When the (1 1 0) face of tetragonal CaSn$_2$S$_3$ (calcium tin sulfide) (I4/mmm, No. 139) (thickness t = 5.7 Å) is calculated with optB88-vdW, the CBM depth below vacuum is 2.70 eV.